Computed values

| Crystal | Symmetry | Theory | Remark | Result |
|---|---|---|---|---|
| CsKAuBi | #40 | PBEsol | - | energy of formation -0.4 eV per atom |
| RuAg₃ | #187 | r²SCAN+SOC | doubtful | largest spin moment on one atom 1.302 μB |